Simulation summary

| crystal | symmetry | case | functional | remark | result |
|---|---|---|---|---|---|
| Si6GeSn5 | Cm | neutral Si-on-Sn antisite (site 4 of 5), 36-atom cell, from the pure elements | AM05 | doubtful: it includes the strain energy of another functional's geometry | formation energy -0.2 eV |
| SnNbTaO$_{6}$ | C2, #5 | - | MACE-MPA-0 (machine-learned potential) | - | modulus of rigidity (Hill average) 43.73 GPa; E$_{Hill}$ 113.3 GPa; maximum zone-centre vibrational frequency of the computational cell 841.7 cm^-1; E$_{mix}$ (ref. Ta$_{2}$SnO$_{6}$ and Nb$_{2}$SnO$_{6}$, both C2/c) 0.915 meV/atom; Poisson's ratio (Voigt–Reuss–Hill average) 0.295; isotropic aggregate V$_{P}$ 4.762 km/s |
| (100)-oriented orthorhombic FeBiO$_{3}$ surface | - | 5.5 Å film | r2SCAN+rVV10 | not the ground state | γ$_{surf}$ 0.8 J/m² |
| SnGe | P63mc | - | r2SCAN | - | cell length a 4.325 Å; c-axis length 14.20 Å; D$_{calc}$ 5.527 g cm⁻³; mean nearest-neighbor separation 2.649 Å; minimum pair distance r$_{min}$ (H atoms omitted) 2.647 Å |
| Cs2HgI4 | P21 | Se substituting for I (site 3 of 4), 1 in 16 | r2SCAN | - | M$_{tot}$ per cell 1 μ_B; largest single-site spin moment (m$_{max}$) 0.521 μ_B |
| Ru$_{3}$Sc$_{3}$Ge$_{2}$Si | P-62m, #189 | neutral v$_{Sc}$, 27-atom cell | HSEsol | - | electronic DOS in a window of about ±0.4 eV centered on the Fermi energy 0.358 states/eV per atom |
| Ti$_{3}$Nb$_{2}$C$_{5}$ | R-3m, #166 | neutral v$_{C}$ (site 1 of 3), 40-atom cell, from the pure elements | HSE06 | doubtful: it includes the strain energy of another functional's geometry | formation energy 0.8 eV |
| Hf2PdH2 | I4/mmm | (101) surface, 6.1 Å film | PET-MAD-S 1.6 (machine-learned potential) | - | γ$_{surf}$ 2.1 J/m² |
| SnGe5 | C2221 | N substituting for Ge (site 2 of 4), 1 in 20 | r2SCAN+SOC | - | electronic DOS in a window of about ±0.4 eV centered on the Fermi energy 0.114 states/eV per atom |
| NbKO$_{3}$ | Fd-3m, #227 | - | SCAN0 | - | computed largest energy gap near the Fermi level 5.596 eV; computed E$_{LUMO}$ − E$_{HOMO}$ 5.596 eV |
| Na5LiO6 | R32 | - | r2SCAN50 | doubtful: the cell and its end members may not have kept one structure | E$_{mix}$ (ref. LiO and NaO, both P-6m2) 74.13 meV/atom |
| (110)-oriented MoV$_{2}$ surface | I4/mmm, #139 | 8.5 Å film | SevenNet-0 (machine-learned potential) | - | γ$_{surf}$ 3.0 J/m² |